Compound; Symmetry; Method; Remark; Result
CuP2O6; C2/c; r²SCAN; -; "largest atomic magnetic moment 0.72 μB; saturation magnetic polarisation J_s 0.00 T; ferromagnetic stabilization energy relative to the lowest competing magnetic order -4 meV per magnetic atom"
Mn3N4; Pnma; r²SCAN; -; "largest atomic magnetic moment 2.59 μB; saturation magnetic polarisation J_s 0.00 T; spin polarization ratio at the Fermi energy (absolute value) 0.00 %; ferromagnetic stabilization energy relative to the lowest competing magnetic order -94 meV per magnetic atom"
CoCr2O6; P42/mnm; r²SCAN; -; "largest atomic magnetic moment 1.69 μB; saturation magnetic polarisation J_s 0.43 T; spin polarization ratio at the Fermi energy (absolute value) 100 %; ferromagnetic stabilization energy relative to the lowest competing magnetic order 94 meV per magnetic atom"
NaV2O4F; Pmmn; HSE; -; "largest atomic magnetic moment 0.69 μB; saturation magnetic polarisation J_s 0.00 T; ferromagnetic stabilization energy relative to the lowest competing magnetic order -12 meV per magnetic atom"
Gd16Si8O39; P1; r²SCAN; the magnetic order is undecided; "largest atomic magnetic moment 6.88 μB; saturation magnetic polarisation J_s 0.00 T; ferromagnetic stabilization energy relative to the lowest competing magnetic order -2 meV per magnetic atom"
Pd5Cd; C2/m; r²SCAN; the magnetic order is undecided; "largest atomic magnetic moment 0.12 μB; saturation magnetic polarisation J_s 0.06 T; spin polarization ratio at the Fermi energy (absolute value) 32 %; ferromagnetic stabilization energy relative to the lowest competing magnetic order 1 meV per magnetic atom"
V2MoO7; P-1; r2SCAN+U; the magnetic order is undecided; "largest atomic magnetic moment 0.89 μB; saturation magnetic polarisation J_s 0.19 T; spin polarization ratio at the Fermi energy (absolute value) 100 %"
CrGeSbO6; P42nm; r2SCAN+U; -; "largest atomic magnetic moment 2.42 μB; saturation magnetic polarisation J_s 0.00 T; ferromagnetic stabilization energy relative to the lowest competing magnetic order -2 meV per magnetic atom"